Computed values

- SrZn4Al (Cmmm), compare: mixture: RPBE against the same mixture energy above the competing-phase mixture (RPBE) 17 meV atom⁻¹
- LiPdF<sub>2</sub> (R-3m), compare: mixture: RPBE against the same mixture energy above the competing-phase mixture (RPBE) -6 meV atom⁻¹